{"formula": "CH4O2N2", "sg": "P212121", "xc": "r²SCAN+rVV10", "elastic stiffness constant C44 [GPa]": 19.7, "elastic stiffness constant C55 [GPa]": 15.8, "elastic stiffness constant C66 [GPa]": 8.2}